Computed values

At the RPBE on rescaled rev-vdW-DF2 geometries level, the Sn_Ta defect 1.2 Å beneath the Si-terminated (10-12) surface of TaSi2 (Sn relaxes off the site) (remark: the same calculation in rev-vdW-DF2 missed its lab check on pure metals; reference state: metastable, as a structure with a displaced host atom lies lower) shows a seg. energy (ref. like site at depth 4.2 Å, negative favors this site) of -3.16 eV.

At the rev-vdW-DF2 level, the δ-Ni2Si(100) slab in which one Si atom 3.1 Å below the Ni-terminated surface is replaced by W (axes b < a < c) (remark: this method missed its lab check on pure metals; reference state: metastable, as a structure with a displaced host atom lies lower) shows a seg. energy (ref. like site at depth 3.5 Å, negative favors this site) of 0.07 eV.

At the r²SCAN level, Na_Zn at the ISF on the (111) plane in ZnSe (space group F-43m, cubic) (charge -1) (remark: not checked against measurements) shows a dopant segregation energy at the site closest to the fault plane, taken from the side of the polar fault with the lower dopant energy, negative values meaning segregation is favored of -0.043 eV.

At the HSE06 on r2SCAN geometries (VASP) level, As-site Sn at the (111) ESF in GaAs (space group F-43m, cubic) (charge -1) (remark: not checked against measurements; uncertain by about 0.005 eV from the potential step across the fault) shows a dopant segregation energy at the site closest to the fault plane, taken from the side of the polar fault with the lower dopant energy, negative values meaning segregation is favored of 0.004 eV and a dopant segregation energy at the most favorable site near the fault, taken from the side of the polar fault with the lower dopant energy, negative values meaning segregation is favored of -0.009 eV.

At the r²SCAN level, Cu-site In at the (111) ESF in Cu (space group Fm-3m, cubic) (remark: not checked against measurements) shows a segregation energy at the site closest to the fault plane (negative = bound) of -0.055 eV.

According to RPBE on r2SCAN geometries, Ti substituting for Mo at the unstable stacking fault for 1/2[1-11] slip on (110) in Mo (space group Im-3m, cubic) (remark: not checked against measurements) has a segregation energy at the site closest to the fault plane (negative = bound) of 0.044 eV and a minimum segregation energy among sites near the fault, negative if attractive of 0.020 eV.

At the RPBE on r2SCAN geometries level, Mn solute atom at an Nb lattice site, coherent TB on (112), in Nb (space group Im-3m, cubic) (after sliding sideways from the ideal structure) (remark: not checked against measurements; the reference site may not be converged; this method finds another magnetic state) shows a segregation energy at the site closest to the fault plane (negative = bound) of -0.046 eV.

At the HSE06 on r2SCAN geometries level, Fe on Ga's site at the intrinsic stacking fault on (111) in GaN (space group F-43m) (charge 0) (remark: not checked against measurements) shows a segregation energy at the site closest to the fault plane (negative = bound) of 0.001 eV and a minimum segregation energy among sites near the fault, negative if attractive of -0.003 eV.

At the HSE06 on r2SCAN geometries level, S substituting for P at the (110) antiphase boundary in InP (space group F-43m, cubic) (after sliding sideways from the ideal structure, charge +1) (remark: not checked against measurements) shows a segregation energy at the site closest to the fault plane (negative = bound) of 0.591 eV and a minimum segregation energy among sites near the fault, negative if attractive of -0.060 eV.

At the rev-vdW-DF2 level, a single Ti_Si defect 2.7 Å beneath the Si-terminated IrSi(011) surface (axes b < a < c) (remark: this method missed its lab check on pure metals; reference state: a whole plane shifted sideways, so it may depend on the slab's size) shows a seg. energy (ref. like site at depth 4.5 Å, negative favors this site) of -0.38 eV.

According to PBEsol on rescaled r2SCAN geometries (VASP), silver interstitial at an intrinsic-type stacking fault with (111) fault plane in Si (space group Fd-3m, cubic) (charge +1) (remark: not checked against measurements) has a ΔE_seg, most favourable site in the fault, negative values favouring segregation of -0.217 eV.

According to r2SCAN (VASP), Sn_In at the ISF on the (111) plane in InAs (space group F-43m, cubic) (charge +1) (remark: not checked against measurements; uncertain by about 0.005 eV from the potential step across the fault) has a dopant segregation energy at the site closest to the fault plane, taken from the side of the polar fault with the lower dopant energy, negative values meaning segregation is favored of 0.016 eV and a dopant segregation energy at the most favorable site near the fault, taken from the side of the polar fault with the lower dopant energy, negative values meaning segregation is favored of 0.002 eV.